1. formation of [MoOF(OH)₃]⁻ and H₂O from [MoO(OH)₄]⁻ and HF in aqueous media: r2SCAN-D4/SMD//B3LYP-D4 with 12 explicit outer waters (remark: not checked against measurements, and ωB97M-V/SMD's mean absolute error on binding constants is 1.8 log units) logarithmic equilibrium constant log K at 25 °C 0.7